Formula, Symmetry, Theory, Remark, Result
Ga2InCa8, Immm, r2SCAN, -, average partial charge on calcium by Bader partitioning 1.16 e; average partial charge on indium by Bader partitioning -3.09 e; average partial charge on gallium by Bader partitioning -3.11 e
Y2RuGa3, R-3m, r2SCAN, -, average Bader volume per Y atom 15.8 Å³; average Bader volume per Ru atom 22.4 Å³; average Bader volume per Ga atom 19.1 Å³
InCaNaBr6, P-31c, r²SCAN+rVV10, -, effective mass of electrons in the (001) plane 0.70 m0; c-axis electron effective mass 0.75 m0
Pt2MnMg, Cmmm, r2SCAN, -, average Bader volume per Mg atom 5.0 Å³; average Bader volume per Mn atom 10.6 Å³; average Bader volume per Pt atom 22.4 Å³
pyrochlore La2Ti2O7, Fd-3m, r²SCAN shifted to the HSE06 gap, -, optical absorption edge at 10 μm⁻¹ (direct transitions only) 4.66 eV; optical absorption coefficient for vertical transitions at a wavelength of 589 nm 0.00 per μm; maximum theoretical PV efficiency for a 0.5-micrometer-thick absorber (direct absorption only) 0.0 %
SrRb4Br6, R-3c, r²SCAN+rVV10, -, basal-plane hole effective mass 10 m0; m_h* (∥ c) 26 m0
LaMg3Ru, P21/m, r2SCAN, -, first-neighbor distance r(La–Ru) 2.39 Å; first-neighbor distance r(Mg–Ru) 2.77 Å
TlCeTeS, R3m, r²SCAN+rVV10, -, "thallium 6s occupation number per atom 1.9; thallium 6s band centre (filled states only, valence band top at zero) -5.18 eV; thallium 6p occupation number per atom 1.0; cerium 5d occupation number per atom 1.8; cerium 4f occupation number per atom 1.2; cerium 4f band centre (filled states only, valence band top at zero) -0.21 eV"
C10H10BCl2F4Mo, Pmmn, HSE06, -, highest Mo on-site moment magnitude within atom-centered spheres 0.68 μB
W2BiSmO9, Pnma, HSE06, 4f levels left out, "computed direct gap E_g^dir 4.52 eV; computed band gap with SOC 4.24 eV; computed direct gap E_g,dir with spin-orbit coupling included 4.31 eV"
ZnNi2Ge2, P-3m1, r2SCAN, -, elastic stiffness C11 196 GPa; elastic stiffness C12 91.5 GPa; elastic stiffness C13 93.2 GPa; elastic stiffness C33 321 GPa; elastic stiffness C44 49.3 GPa; elastic stiffness C14 0.8 GPa
Nb3W4Cr, P4/mmm, r2SCAN, -, interband contribution to ε_2 at 3 eV 20; interband contribution to ε_2 at 5 eV 23
In3SrK3I8, R-3m, r²SCAN+rVV10, -, first-neighbor distance r(Sr–I) 3.29 Å; first-neighbor distance r(In–I) 3.47 Å; first-neighbor distance r(K–I) 3.48 Å
Ba3Be2B5O13H, Cm, r2SCAN, -, energy offset between the first and second valence bands 0.62 eV
AgK3F7, Cm, r2SCAN, -, heat of formation -2.14 eV atom⁻¹
FeMoB, Pnma, r2SCAN, -, volume 10.5 Å^3/atom